First-principles data

Within r2SCAN, an O interstitial defect in Ta4N5 [I4/m] (energetically preferred site, O with 3 Ta and 4 N neighbors) is found to have a ħω_min of the three O normal modes (frozen host) of 65 meV, a second-lowest of the three local vibrational mode energies of O (host atoms fixed) of 83 meV and a ħω_max of the three O modes (fixed host) of 84 meV.